Calculated properties

## Ta$_{3}$B$_{4}$ in #71, temperature: 300 K
r²SCAN results
wavenumber below which vibrational modes carry 50% of the heat current: 117 1/cm
wavenumber below which vibrational modes carry 90% of the heat current: 176 1/cm

## cubic SrF$_{2}$ in #225, temperature: 300 K
r²SCAN results
wavenumber below which vibrational modes carry 50% of the heat current: 77 1/cm
wavenumber below which vibrational modes carry 90% of the heat current: 226 1/cm

## Ba5Pt2O9 in P321, at 600 K
r²SCAN results
wavenumber below which vibrational modes carry 50% of the heat current: 35 1/cm
wavenumber below which vibrational modes carry 90% of the heat current: 150 1/cm

## 3R-CuFeO$_{2}$, temperature: 300 K
r2SCAN+U results
wavenumber below which vibrational modes carry 50% of the heat current: 65 1/cm
wavenumber below which vibrational modes carry 90% of the heat current: 189 1/cm

## CuAsO4 in C2/m, at 600 K
r2SCAN+rVV10 results
wavenumber below which vibrational modes carry 50% of the heat current: 122 1/cm
wavenumber below which vibrational modes carry 90% of the heat current: 304 1/cm

## CuGaSiSe$_{4}$ in #82, temperature: 300 K
r²SCAN results
wavenumber below which vibrational modes carry 50% of the heat current: 37 1/cm
wavenumber below which vibrational modes carry 90% of the heat current: 59 1/cm

## maricite-type NaFePO$_{4}$, temperature: 300 K
r2SCAN+U results
wavenumber below which vibrational modes carry 50% of the heat current: 74 1/cm
wavenumber below which vibrational modes carry 90% of the heat current: 201 1/cm

## Cu5O2(AsO4)2 in P-1, at 300 K
r²SCAN results
wavenumber below which vibrational modes carry 50% of the heat current: 50 1/cm
wavenumber below which vibrational modes carry 90% of the heat current: 204 1/cm